Simulation summary

MACE-MPA-0 (machine-learned potential) run on tetragonal TiAg2MgSe4 (I-4, tetragonal) (remark: without LO-TO splitting) finished: top optical phonon = 283 cm-1
HSE06 hybrid DFT run on NaFeGe2O6 (C2/c), (110) surface, 13.1 Å film (remark: not the ground state) finished: mean distance to the nearest neighbour = 1.815 Å, distance between the film's outermost nuclei = 12.85 Å, shortest distance between two atoms = 1.720 Å
HSE06 hybrid DFT run on CaCoMnGe2 (I-4m2), neutral Co vacancy, 25-atom cell, from the pure elements (remark: doubtful: it includes the strain energy of another functional's geometry) finished: defect formation energy = 1.18 eV
optB88-vdW run on cubic GaCuRhTa (F-43m, cubic), (110) surface plane, 4.3 Å thick film finished: work function = 4.69 eV